First-principles data

Co3 Ge1 Ir1 Si3 (R3), at 5 GPa | PET-OMat-S (machine-learned potential) | minimum optical phonon frequency ω_min at the Γ point (imaginary modes negative): 119.5 1/cm
anatase-type tin(IV) oxide, +2% uniaxial strain along [001] | LDA | minimum optical phonon frequency ω_min at the Γ point (imaginary modes negative): 147.4 1/cm | relative permittivity εr (electronic contribution, averaged over directions): 4.110 [experiment: unstrained SnO2 (rutile, P42/mnm): electronic permittivity = 3.9]